{"formula": "Fe3Pt4Ni2", "sg": "C2/m", "xc": "EAM (force field)", "volume [Å³ per atom]": 12.4}
{"formula": "ZnIn2GeO6", "sg": "C2/m", "case": "neutral Ge-on-In antisite, 40-atom cell, from the pure elements", "xc": "HSE06", "remark": "doubtful: it includes the strain energy of another functional's geometry", "energy of formation [eV]": 1.74}
{"formula": "CeAgCd2", "sg": "Fm-3m", "case": "(110) surface, 5.0 Å film", "xc": "r2SCAN+SOC", "electron work function [eV]": 3.58}
{"formula": "TaMoAs2", "sg": "P-3m1, No. 164", "xc": "PBEsol", "formation enthalpy [eV per atom]": -0.38}
{"formula": "In3Ga3AlSb7", "sg": "P1, No. 1", "case": "point defect In(i)^{×}, 28-atom cell, from the pure elements", "xc": "HSE06", "remark": "doubtful", "energy of formation [eV]": 2.10}
{"formula": "Ru2Co5", "case": "(0001) thin film, about 14 Å thick ({111} on the underlying cubic axes), with Cu for the outermost Ru", "xc": "MS1", "magnetization M [Bohr magnetons per atom]": 1.25}
{"formula": "La3Au8Al3", "sg": "P-1, No. 2", "case": "point defect Va(Au)^{×} (site 1 of 4), 28-atom cell, from the pure elements", "xc": "PBEsol", "energy of formation [eV]": 1.14}
{"formula": "Pt3TeSSe4", "sg": "P3m1, No. 156", "case": "point defect Cl(Se) (site 4 of 4), 1 in 16", "xc": "r2SCAN+D3(BJ)", "mean density of states in a window of roughly ±0.4 eV centred on EF [states/eV per atom]": 0.265}
{"formula": "MnFe4Ni2Ga", "sg": "Amm2", "xc": "PBEsol", "remark": "doubtful", "mean nearest-neighbour (NN) distance of nickel for a coordination number of 12 [angstrom]": 2.496}
{"formula": "In5Al3PSb7", "sg": "Pm, No. 6", "case": "point defect Bi(Sb) (site 4 of 7), 1 in 14", "xc": "HSE06", "remark": "doubtful: it includes the strain energy of another functional's geometry", "substitution energy [eV]": 0.46}
{"formula": "PdNi4S8", "sg": "F-43m, No. 216", "case": "(001) surface plane, 4.7 Å film", "xc": "WC", "ionization potential [eV]": 5.32}
{"formula": "K3NbO2S2", "sg": "Fmm2, No. 42", "xc": "SCAN", "directionally averaged hole effective mass (harmonic mean) [m₀]": 2.151}